Calculated properties

Compound	Symmetry	Method	net spin moment [μB/atom]
Ti3GeO8	P-4m2	r2SCAN+U	0.00